Simulation summary

1. ordered Na2AuSb0.5As0.5 (space group No. 38): r2SCAN meta-GGA (remark: doubtful: it includes the strain energy of another functional's geometry) energy of mixing from Na2AuSb and Na2AuAs in the Cmcm structure 4.926 meV/atom